Ti₃V₃Sn₂ [No. 25]; r²SCAN; plasma frequency: 1.66 eV; rms Fermi velocity: 1.48 ×10⁵ m/s; resistivity times mean free path: 28.6 ×10⁻¹⁶ Ω m²; lowest plasma frequency: 1.43 eV; highest plasma frequency: 1.97 eV; resistivity times mean free path along best axis: 21.9 ×10⁻¹⁶ Ω m²
Ta₂S [No. 57]; r²SCAN; plasma frequency: 1.61 eV; rms Fermi velocity: 2.34 ×10⁵ m/s; resistivity times mean free path: 47.9 ×10⁻¹⁶ Ω m²; lowest plasma frequency: 1.32 eV; highest plasma frequency: 1.94 eV; resistivity times mean free path along best axis: 36.2 ×10⁻¹⁶ Ω m²
SrAuAl [No. 198]; r²SCAN; plasma frequency: 2.52 eV; rms Fermi velocity: 5.32 ×10⁵ m/s; resistivity times mean free path: 44.0 ×10⁻¹⁶ Ω m²
Cu₅Zn₂ [No. 15]; r²SCAN; plasma frequency: 7.94 eV; rms Fermi velocity: 10.7 ×10⁵ m/s; resistivity times mean free path: 8.73 ×10⁻¹⁶ Ω m²; lowest plasma frequency: 6.85 eV; highest plasma frequency: 8.83 eV; resistivity times mean free path along best axis: 7.17 ×10⁻¹⁶ Ω m²
La2Mg4IrCu [Amm2]; r²SCAN; plasma frequency: 2.88 eV; rms Fermi velocity: 3.85 ×10⁵ m/s; resistivity times mean free path: 25.0 ×10⁻¹⁶ Ω m²; lowest plasma frequency: 1.77 eV; highest plasma frequency: 4.00 eV; resistivity times mean free path along best axis: 13.8 ×10⁻¹⁶ Ω m²
Ag₂TeO₄ [No. 12]; r²SCAN; plasma frequency: 0.60 eV; rms Fermi velocity: 1.91 ×10⁵ m/s; resistivity times mean free path: 366 ×10⁻¹⁶ Ω m²; lowest plasma frequency: 0.52 eV; highest plasma frequency: 0.70 eV; resistivity times mean free path along best axis: 281 ×10⁻¹⁶ Ω m²
LaAuZn₂In [No. 119]; r²SCAN; plasma frequency: 5.07 eV; rms Fermi velocity: 5.49 ×10⁵ m/s; resistivity times mean free path: 11.8 ×10⁻¹⁶ Ω m²; lowest plasma frequency: 4.68 eV; highest plasma frequency: 5.25 eV; resistivity times mean free path along best axis: 11.0 ×10⁻¹⁶ Ω m²
La₃Ni₃Si₇ [No. 38]; r²SCAN; plasma frequency: 2.90 eV; rms Fermi velocity: 4.41 ×10⁵ m/s; resistivity times mean free path: 27.7 ×10⁻¹⁶ Ω m²; lowest plasma frequency: 1.57 eV; highest plasma frequency: 3.45 eV; resistivity times mean free path along best axis: 20.2 ×10⁻¹⁶ Ω m²
Sr3Ni2Si3 [Cmcm]; r²SCAN; plasma frequency: 3.08 eV; rms Fermi velocity: 3.76 ×10⁵ m/s; resistivity times mean free path: 21.3 ×10⁻¹⁶ Ω m²; lowest plasma frequency: 1.51 eV; highest plasma frequency: 4.15 eV; resistivity times mean free path along best axis: 11.9 ×10⁻¹⁶ Ω m²
CaFeAgP [No. 129]; r²SCAN; plasma frequency: 2.68 eV; rms Fermi velocity: 3.47 ×10⁵ m/s; resistivity times mean free path: 30.1 ×10⁻¹⁶ Ω m²; lowest plasma frequency: 1.50 eV; highest plasma frequency: 3.11 eV; resistivity times mean free path along best axis: 24.5 ×10⁻¹⁶ Ω m²
Mg₃Rh₃CuZn₂ [No. 189]; r²SCAN; plasma frequency: 5.04 eV; rms Fermi velocity: 6.76 ×10⁵ m/s; resistivity times mean free path: 13.8 ×10⁻¹⁶ Ω m²; lowest plasma frequency: 4.00 eV; highest plasma frequency: 5.49 eV; resistivity times mean free path along best axis: 12.4 ×10⁻¹⁶ Ω m²
EuCrAmSnO6 [F-43m]; r²SCAN+U; plasma frequency: 0.90 eV; rms Fermi velocity: 0.58 ×10⁵ m/s; resistivity times mean free path: 39.3 ×10⁻¹⁶ Ω m²; spin polarisation of current: 100 %
Y₃O [No. 182]; r²SCAN; plasma frequency: 1.64 eV; rms Fermi velocity: 1.71 ×10⁵ m/s; resistivity times mean free path: 33.3 ×10⁻¹⁶ Ω m²; lowest plasma frequency: 1.28 eV; highest plasma frequency: 2.20 eV; resistivity times mean free path along best axis: 17.9 ×10⁻¹⁶ Ω m²
ZrNb14W [Cmmm]; r²SCAN; plasma frequency: 6.59 eV; rms Fermi velocity: 4.73 ×10⁵ m/s; resistivity times mean free path: 5.84 ×10⁻¹⁶ Ω m²; lowest plasma frequency: 6.02 eV; highest plasma frequency: 7.42 eV; resistivity times mean free path along best axis: 4.60 ×10⁻¹⁶ Ω m²
NiRh₃Pt₁₂ [No. 123]; r²SCAN; plasma frequency: 5.98 eV; rms Fermi velocity: 3.96 ×10⁵ m/s; resistivity times mean free path: 6.42 ×10⁻¹⁶ Ω m²; lowest plasma frequency: 5.26 eV; highest plasma frequency: 6.30 eV; resistivity times mean free path along best axis: 5.78 ×10⁻¹⁶ Ω m²
Ba₆Sr₇ [No. 166]; r²SCAN; plasma frequency: 0.88 eV; rms Fermi velocity: 1.57 ×10⁵ m/s; resistivity times mean free path: 105 ×10⁻¹⁶ Ω m²; lowest plasma frequency: 0.76 eV; highest plasma frequency: 0.94 eV; resistivity times mean free path along best axis: 95.6 ×10⁻¹⁶ Ω m²